Compound & Symmetry & Case & Theory & Remark & Result \\
\hline
HfSi$_{2}$ & No. 63 & suspended (110)-oriented film, 1.18 nm in thickness,, 20 atomic layers, symmetric Si termination, as-cut d$_{12}$ = 0.38 Å to the subsurface Si layer, T = 300 K, I ∥ [1-10] & RPBE on rescaled r2SCAN geometries & not checked against measurements & Sharvin conductance per unit width 3.16 G₀/nm; ballistic conductance per unit area 0.205 ×10¹⁵ S/m²; ballistic conductance per area normalized to the bulk value 0.818; CRTA conductivity divided by the bulk value at identical τ 0.529 \\
gaseous Co(NH2)(iPr-amd)⁺ & - & quintet, cation of: amido(N,N'-diisopropylacetamidinato)cobalt & B2GP-PLYP-D3(BJ)//ωB97X-D3(BJ) & the singlet is spin-contaminated, so the true gap may differ much; a ground state's spin is unsure & E$_{el}$(S = 0) − E$_{el}$(S = 2) 0.70 eV \\
zinc blende SiGe & - & Cd replacing Si, an ordered alloy, charge -1, spin 1/2, about Cs symmetry, nucleus: Ge with 3 Si at 2.37 to 2.38 Å and 1 Cd at 2.63 Å, with the most spin & PBEsol on HSE06 geometries & sensitive to the k-mesh; the isotropic part lacks core polarization & isotropic ⁷³Ge hyperfine constant -21.4 MHz; anisotropic ⁷³Ge hyperfine coupling constant b (A∥ = a + 2b) -10.8 MHz \\
ZnF$_{2}$ (110) surface & - & reaction Zn(CH3COO)* + F* + CH3COOH(g) → Zn(CH3COO)2* + HF(g) at a top Zn atom (originally bonded to 5 F), 1.65 nm² supercell & rev-vdW-DF2//r2SCAN+rVV10 & not checked against measurements; a state may be metastable & energy of reaction for ligand uptake -0.18 eV \\
N on O's site near the interface of amorphous Al2O3 on amorphous InGaZn4O7 & - & 0.3 Å into the amorphous Al2O3 from interface 1 & TASK & one site in one model; the glass itself may hold the carrier; includes a wider rearrangement of the stack; the same calculation in HSE06 missed its lab check & +4/+2 trap level above the valence band edge of amorphous InGaZn$_{4}$O$_{7}$ 0.08 eV; +2/+1 trap level above the valence band edge of amorphous InGaZn$_{4}$O$_{7}$ 0.28 eV \\
zinc-blende GaAs & F-43m & interstitial Rh, in its lowest form at each charge & HSE06 hybrid DFT & - & relaxation volume ΔV$_{rel}$ of the 0 charge state 9.4 Å³; biaxial strain coefficient of the defect formation energy ((001) plane, tensile positive), lowest value over all orientations, charge state 0 -78 meV/%; (dE_f/dε_∥)_max over orientations, (001) biaxial strain, tension positive, q = 0 10 meV/%; dE_f/dε for uniaxial stress ∥ [110] (ε > 0 in tension, q = 0, min. over orientations) -38 meV/%; strain derivative of the defect formation energy for uniaxial stress along [110] (tensile strain positive), charge state 0, maximum over defect orientations 15 meV/% \\
β-Si$_{3}$N$_{4}$ & No. 176 & Ir replacing Si, direction-averaged, q = +1, n$_{def}$ = 1e20 cm⁻³, carrier-phonon scattering not included & r2SCAN + T-matrix and Boltzmann transport & this method missed its lab check on dopants that give free carriers; this method makes the pure crystal's conductivity far too high & κ$_{lat}$ at 300 K with the defects modeled as pure mass disorder 66.9 W m-1 K-1 \\
a-Ga-Zn-O (cation ratio Ga:Zn = 5:1) & - & O atom (bonded to 3 Ga; 1.69 Å from the defect) at an O vacancy (charge +2; the missing O was bonded to 2 Ga and 1 Zn; nearest metals Ga at 1.6 Å, Ga at 2.4 Å, Zn at 2.8 Å, Ga at 3.4 Å and Ga at 3.6 Å) & r2SCAN meta-GGA & such values missed their lab check; a learned potential made the glass & ¹⁷O QCC (C_Q) 6.69 MHz; EFG asymmetry parameter η 0.60 \\